Calculated properties

reconstructed, unterminated β-Ga2O3(010) slab, recoil ejection of Ga from the surface, 20.55 eV recoil of an Ga lying 0.29 Å below the topmost atom (4 Ga-O bonds to the surface) at 50° to the outward normal, random open azimuth, 1.37 nm² supercell, 0 K, one trajectory
functional: r2SCAN molecular dynamics
normal kinetic energy of the Ga atom at 11.1 fs: 7.42 eV
normal kinetic energy of the Ga atom at 23.45 fs: 6.01 eV
normal kinetic energy of the Ga atom at 35.25 fs: 5.05 eV
normal kinetic energy of the Ga atom at 49.18 fs: 4.30 eV
normal kinetic energy of the Ga atom at 65.44 fs: 3.62 eV
normal kinetic energy of the Ga atom at 80.62 fs: 3.13 eV

baddeleyite (zirconia), La–Nb defect pair (La_{Zr}–Nb_{Zr}), charge -1, spin 1/2, about C1 symmetry, nucleus: La with 7 O at 2.27 to 2.45 Å, part of the defect, 3.37 Å from the atom with the most spin
functional: DD-PBE0 on HSE06 geometries
spin density integrated over the atom's Voronoi cell: 0.001 electrons

amorphous oxide with a metal composition of In:Ga:Zn = 1:4:1, O atom (bonded to 1 In and 2 Ga at 1.88 to 2.05 Å), undefected host, quenched structure no. 3
functional: r2SCAN
remark: such values missed their lab check; a learned potential made the glass
¹⁷O quadrupole coupling constant (C_Q): 5.16 MHz
EFG asymmetry parameter η: 0.34

amorphous In-Ga-Zn oxide (In:Ga:Zn = 1:1:2), O atom (bonded to 1 In, 1 Ga and 2 Zn; 2.91 Å from the defect) at an O vacancy holding one H (charge +1; as H on metal; the missing O was bonded to 2 Ga and 1 Zn; nearest metals Ga at 1.7 Å, Zn at 2.1 Å, Ga at 2.4 Å, Zn at 3.5 Å and Zn at 3.6 Å)
functional: LAK on r2SCAN geometries
remark: such values missed their lab check; a learned potential made the glass
¹⁷O quadrupole coupling constant (C_Q): 3.05 MHz

hexagonal titanium silicon carbide (Ti3SiC2) [P63/mmc], Au-on-C substitution
functional: r2SCAN
remark: not checked against measurements
Au impurity formation energy, referenced to bulk Au and diamond: 5.77 eV

a-In-Ga-Zn-O (In:Ga:Zn = 1:3:2) containing an H_i defect, number of atoms: 168, sample index: 5
functional: HSE06 + transition-state theory with r2SCAN prefactors
remark: a learned potential made the glass; the activation energy is too high, to judge by measurements
log10 of the diffusion pre-exponential factor D0 in cm²/s, charge state +1, 100 to 400 °C: -1.0

zinc-blende GaP [F-43m], N on P's site next to interstitial H, charge 0, C3v symmetry, local vibrational mode: the 2nd highest of 4, a bend or wag of H across its bond to N, 2-fold degenerate
functional: PBEsol at r2SCAN's lattice
harmonic vibrational frequency (64-site supercell, single k-point): 912 cm-1

amorphous Ga-Zn mixed oxide with a molar Ga-to-Zn ratio of 1:5, O atom (bonded to 4 Zn at 1.91 to 2.03 Å), undefected host, quenched structure no. 3
functional: HSE06 on r2SCAN geometries
remark: such values missed their lab check; a learned potential made the glass; the sign means little, as η is near 1
¹⁷O quadrupole coupling constant (C_Q): -2.16 MHz

P migration toward the interior of TiSi at its Si/Ti-terminated (210) facet, axes b < c < a, 1.0 P atoms/nm², from its most stable site up to 2.15 Å deep to that 2.15 to 4.3 Å deep
functional: rev-vdW-DF2
remark: not checked against measurements; metastable, as a structure with a displaced host atom lies over 1 eV lower; the saddle leads to a state with a displaced host atom; not the effective barrier, as the route passes a lower minimum that would trap the atom
energy of the saddle point relative to the starting site, without zero-point energy: 1.19 eV

amorphous Ga-Zn mixed oxide with a molar Ga-to-Zn ratio of 2:1, O atom (bonded to 2 Ga and 1 Zn; 2.60 Å from the defect) at interstitial H (charge -1; as H on metal; nearest metals Ga at 1.6 Å, Zn at 2.1 Å, Zn at 2.8 Å, Ga at 2.9 Å and Zn at 3.5 Å)
functional: r2SCAN
remark: not checked against measurements; a learned potential made the glass; usually not the lowest form at this charge; includes a lasting rearrangement of the glass; without the cell's charged background, about 0.2 eV higher per unit of positive charge; with the core hole its sign may differ
initial-state O 1s core-level shift (CLS) from the mean O binding energy in the defect-free film: -0.25 eV
initial-state O 1s core-level binding energy shift relative to the same atom in the defect-free structure: -0.10 eV

breaking of the Y-O bond in a cluster model of Y2O3, YCl2(H2O)-OY(OH)2(H2O), on reaction with HCl in the aqueous phase, via initial addition of the incoming ligand to the metal, 1 M etchant as a preformed complex, 3 added explicit waters
functional: ωB97M-V/C-PCM//B3LYP-D4
remark: this method missed its lab check; the change with temperature is unreliable; the metal has fewer neighbors than in many solids, so may react far more easily than its film; the metal may hold too few waters; ωB97M-V's barriers on metals are below measured ones; forms with a further bridge, which can be much lower, were left out
decadic logarithm of the Eyring–Polanyi rate per bond in s⁻¹ at 80 °C with the pre-formed etchant complex at 1 mol dm⁻³: 5.9

amorphous In-Zn oxide (In:Zn = 1:1), O atom (neighbours Zn at 1.96 Å (which has 4 O), Zn at 1.98 Å (4 O), In at 2.09 Å (5 O), In at 2.28 Å (6 O)), defect-free, quenched sample 7, 1 eV broadening, energy scale calibrated to ZnO's measured peak
functional: r2SCAN with half a core hole
remark: not checked against measurements; a learned potential made the glass
maximum cross-section σ_max of the 1st of 2 O K-edge absorption peaks: 0.86 Mb
peak absorption cross section at the oxygen K edge (2nd peak out of 2): 1.12 Mb

amorphous In-Zn mixed oxide with a molar In-to-Zn ratio of 5:1, 12 Zn atoms, undefected host, quenched structure no. 5
functional: r2SCAN
remark: not checked against measurements; a learned potential made the glass
mean initial-state Zn 1s BE shift of the 9 atoms with 4 O nearest neighbors (vs. the overall Zn mean): 0.09 eV
mean initial-state Zn 1s BE shift of the 3 atoms with 5 O nearest neighbors (vs. the overall Zn mean): -0.26 eV

unfunctionalized (0001) face of hexagonal La2O3, C atom (bonded to 3 H and C) of intact adsorbed acetic acid, at a coverage of 0.83/nm²
functional: r2SCAN on r2SCAN+rVV10 geometries
remark: at best metastable, as a reacted form is lower
C Bader charge (ground state): 0.01 e

Al(CH3)3* → Al(CH3)2* + CH3* on Al/Sc-terminated Al3Sc(111) with 10.3 Sc/nm² preadsorbed, periodic surface cell of 1.16 square nanometres
functional: r2SCAN+rVV10//rev-vdW-DF2
remark: this method puts whole depositions too far uphill; the surface itself rearranges; may include the slab's own magnetism; the program warned about an electronic state
ΔEr (each adsorbed species calculated separately): -0.15 eV

rutile GeO2 [P42/mnm], Rh on Ge's site, charge +1, spin 1, about D2h symmetry, nucleus: Rh with 6 O at 1.91 to 1.92 Å, part of the defect and with the most spin
functional: r2SCAN on HSE06 geometries
spin density integrated over the atom's Voronoi cell: 0.998 electrons